Calculated properties

Calculations on a neutral Ga vacancy defect in Pt6GaGe (I-42m) (32-atom simulation cell, with respect to the elemental phases) with PET-MAD-S 1.6 (machine-learned potential) yield a formation energy of 2.60 eV.
Calculations on a sheet of CrCl3 with SOGGA yield an average two-dimensional elastic modulus E_2D of 36.02 N/m and a maximum local spin moment of 2.832 μB.
With PBEsol, we obtain for Ta substituting for Hf (next to 5 Hf, 4 Rh and 4 Zr) in Hf3ZrRh2 (P4mm) (1 in 12) an electronic density of states near the Fermi level (within about 0.4 eV) of 0.730 states/eV per atom.
Calculations on Nb2MnFe2Al (Cmcm) with r2SCAN yield a polycrystalline Poisson's ratio ν (Hill average) of 0.246, an aggregate compressional wave velocity V_P of 6.492 km/s, a transverse wave speed c_T in a polycrystalline solid of 3.770 km/s and a Debye temperature from elastic constants of 518.2 K.
With HSE06, we obtain for the (010) surface of Pb3SnSSe3 (Cm) (10.6 Å film) an ionization energy of 4.77 eV.
Calculations on an In-for-Hg substitution (next to 1 S and 3 Se) in Hg3SSe2 (Cm) (1-in-18 replacement) with LDA yield a computed HOMO-LUMO gap of 0.000 eV.
With N12, we obtain for SrZn2GeSi (I4mm) a computed bandgap energy of 0.00 eV.
With PBEsol, we obtain for a neutral O vacancy defect (site 3 of 3) in Sc5CO5 (C2/m) (33-atom simulation cell, with respect to the elemental phases) a formation energy of 6.70 eV.
Calculations on a (110)-oriented surface of Ca5Ga (P4/mmm) (10.6 Å thin film) with PBEsol yield an electronic density of states near the Fermi level (within about 0.2 eV) of 1.021 states/eV per atom.
With PBEsol+D3(BJ), we obtain for a neutral P vacancy (site 1 of 4) in Ga6P4AsSb (P3m1) (36-atom cell, from the pure elements) (remark: doubtful: it includes the strain energy of another functional's geometry) a formation energy of 3.08 eV.
With rev-vdW-DF2, we obtain for Ca3Pt7Zn2 (C2/m) an electronic density of states near the Fermi level (within about 0.4 eV) of 0.511 states/eV per atom.
With optB88-vdW, we obtain for a Ti-for-Ta substitution in Ta2Sn (I4/mmm) (1-in-18 replacement) an electronic density of states near the Fermi level (within about 0.4 eV) of 0.527 states/eV per atom.
With AM05, we obtain for a Te-for-Sb substitution (next to 1 Ga and 3 In) in In6Ga2As5Sb3 (Pm) (1-in-6 replacement) a computed HOMO-LUMO gap of 0.000 eV.
Calculations on a Ga-for-Si substitution in Pt5PbSi (P4/mmm) (1-in-4 replacement) with LDA+SOC yield an electronic density of states near the Fermi level (within about 0.4 eV) of 0.321 states/eV per atom.
With PBEsol, we obtain for a neutral Mg vacancy defect in MgGa6Al (P4/mmm) (32-atom simulation cell, with respect to the elemental phases) a formation energy of 0.68 eV.
With BLYP, we obtain for a (010)-oriented surface of Cs2PdAuO4 (Amm2) (7.8 Å thin film) a computed bandgap energy of 0.00 eV.